SnGe2 (#74), (110) facet, 9.9 Å film with H-terminated surfaces by r²SCAN → valence band maximum below the vacuum level 4.77 eV
In2Au4ScLa (#166), Cd_Au center (14-fold site), substituted fraction x = 1/16 by HSE06 → DOS within ~0.4 eV of EF 0.356 states/eV per atom
KICl2 (#194), (11-20) facet, d_slab = 7.5 Å by HSE06 → calculated Eg^dir 3.286 eV
Pt5Se9Te (#8) by r²SCAN+D3(BJ) → DOS within ~0.4 eV of EF 0.252 states/eV per atom
Al7P2As3Sb2 (#160), V_As^0 center (site 3 of 3), supercell of 56 atoms by optB86b-vdW (remark: doubtful: the moment doesn't fit the electron count, so bands are partly filled on this k-mesh) → net spin magnetic moment per cell 0.758 Bohr magnetons, maximum spin magnetic moment on a single atom 0.030 Bohr magnetons
InZrY2O (#123), Zr_Y^0 center, 30-atom supercell, elemental reference states by PBEsol → formation energy 0.50 eV
Al4AgCo2 (#160) by PBEsol → volume per atom 13.9 Å³ per atom
Cd3Zn4Te7 (P1), Bi substituting for Cd (site 2 of 3), 1 in 6 by mBEEF → calculated width of the largest electronic gap close to EF 0.773 eV, calculated gap between the highest occupied and lowest unoccupied levels 0.000 eV